DFT results

LiMn3O4 (Cmmm)
functional: r²SCAN
largest atomic moment: 3.98 μB
magnetisation: 0.06 T
size of the spin polarisation at Fermi level: 56 %
lead of parallel spins over the best other order: -94 meV per magnetic atom